DFT results

We ran r2SCAN meta-GGA on neutral Ir_i in Ir2Cu3Al5 (space group C2/m, no. 12) (30-atom cell) and found that its maximum change in position of a host atom is 0.200 Å. We ran LAK on Ga_Al in D019 yttrium trialuminide (1 in 18) (remark: doubtful: it includes the strain energy of another functional's geometry) and found that its substitutional energy is -0.1 eV.